| Compound | Space group | Case | Theory | Density of electronic states g(E) within roughly 0.4 eV on either side of the Fermi level [states/eV per atom] | Spin polarization near the Fermi level [%] | Highest spin moment of any atom [μB] |
|---|---|---|---|---|---|---|
| LaFe3Si2 | P6/mmm | spins ferromagnetic | DFT (LDA) | 1.073 | -53.88 | 1.145 |